DFT results

GeTe2F12 [Pnnm] was studied in r2SCAN+rVV10, where its rms displacement u_rms of F along [100] at T = 298 K equals 0.170 Å, its rms displacement of F along the b axis at 298 K equals 0.167 Å and its √⟨u_c²⟩ of F at 298 K equals 0.170 Å.
Within r2SCAN, K2Pd3S4 [No. 70] is found to have an rms displacement u_rms of S along [100] at T = 298 K of 0.141 Å, an rms displacement of S along the b axis at 298 K of 0.149 Å and a √⟨u_c²⟩ of S at 298 K of 0.139 Å.
Rb6AuI3Br2 [No. 12] was studied in r2SCAN+rVV10, where its rms displacement u_rms of Rb along [100] at T = 298 K equals 0.184 Å, its rms displacement of Rb along the b axis at 298 K equals 0.183 Å, its √⟨u_c²⟩ of Rb at 298 K equals 0.184 Å, its rms displacement u_rms of Au along [100] at T = 298 K equals 0.200 Å, its rms displacement of Au along the b axis at 298 K equals 0.200 Å and its √⟨u_c²⟩ of Au at 298 K equals 0.200 Å.
Within r2SCAN+U, SrZnCoF6 [No. 163] is found to have a √⟨u_c²⟩ of F at 298 K of 0.140 Å and an rms vibrational amplitude of fluorine in a direction perpendicular to c at 298 K of 0.126 Å.
LaAuSn [No. 186] was studied in r2SCAN, where its √⟨u_c²⟩ of La at 298 K equals 0.089 Å, its rms vibrational amplitude of lanthanum in a direction perpendicular to c at 298 K equals 0.103 Å, its √⟨u_c²⟩ of Au at 298 K equals 0.205 Å, its rms vibrational amplitude of gold in a direction perpendicular to c at 298 K equals 0.095 Å, its √⟨u_c²⟩ of Sn at 298 K equals 0.115 Å and its rms vibrational amplitude of tin in a direction perpendicular to c at 298 K equals 0.086 Å.
Ho2HfS5 [Pnma] was studied in r2SCAN, where its rms displacement u_rms of S along [100] at T = 298 K equals 0.082 Å, its rms displacement of S along the b axis at 298 K equals 0.079 Å and its √⟨u_c²⟩ of S at 298 K equals 0.077 Å.
Within r2SCAN+rVV10, orthorhombic antiperovskite Ba3SiO is found to have an rms displacement u_rms of O along [100] at T = 298 K of 0.112 Å, an rms displacement of O along the b axis at 298 K of 0.114 Å and a √⟨u_c²⟩ of O at 298 K of 0.114 Å.
CeScSi-type GdTiGe was studied in r2SCAN, where its √⟨u_c²⟩ of Gd at 298 K equals 0.075 Å, its rms vibrational amplitude of gadolinium in a direction perpendicular to c at 298 K equals 0.076 Å, its √⟨u_c²⟩ of Ti at 298 K equals 0.072 Å, its rms vibrational amplitude of titanium in a direction perpendicular to c at 298 K equals 0.085 Å, its √⟨u_c²⟩ of Ge at 298 K equals 0.077 Å and its rms vibrational amplitude of germanium in a direction perpendicular to c at 298 K equals 0.076 Å.
Within r2SCAN+rVV10, Cd2TeS [I-42d] is found to have a √⟨u_c²⟩ of Cd at 298 K of 0.145 Å, an rms vibrational amplitude of cadmium in a direction perpendicular to c at 298 K of 0.146 Å, a √⟨u_c²⟩ of Te at 298 K of 0.132 Å, an rms vibrational amplitude of tellurium in a direction perpendicular to c at 298 K of 0.128 Å, a √⟨u_c²⟩ of S at 298 K of 0.121 Å and an rms vibrational amplitude of sulfur in a direction perpendicular to c at 298 K of 0.126 Å.
CoMn2TiO6 [No. 146] was studied in r2SCAN+U, where its √⟨u_c²⟩ of Co at 298 K equals 0.079 Å, its rms vibrational amplitude of cobalt in a direction perpendicular to c at 298 K equals 0.068 Å, its √⟨u_c²⟩ of Mn at 298 K equals 0.067 Å, its rms vibrational amplitude of manganese in a direction perpendicular to c at 298 K equals 0.065 Å, its √⟨u_c²⟩ of Ti at 298 K equals 0.067 Å and its rms vibrational amplitude of titanium in a direction perpendicular to c at 298 K equals 0.063 Å.
La2SiO4Se [No. 57] was studied in r2SCAN, where its rms displacement u_rms of O along [100] at T = 298 K equals 0.081 Å, its rms displacement of O along the b axis at 298 K equals 0.085 Å, its √⟨u_c²⟩ of O at 298 K equals 0.083 Å, its rms displacement u_rms of Se along [100] at T = 298 K equals 0.095 Å, its rms displacement of Se along the b axis at 298 K equals 0.116 Å and its √⟨u_c²⟩ of Se at 298 K equals 0.097 Å.
Within r2SCAN, krieselite (Al2GeO4F2) is found to have an rms displacement u_rms of Al along [100] at T = 298 K of 0.058 Å, an rms displacement of Al along the b axis at 298 K of 0.057 Å, a √⟨u_c²⟩ of Al at 298 K of 0.061 Å, an rms displacement u_rms of Ge along [100] at T = 298 K of 0.052 Å, an rms displacement of Ge along the b axis at 298 K of 0.052 Å and a √⟨u_c²⟩ of Ge at 298 K of 0.052 Å.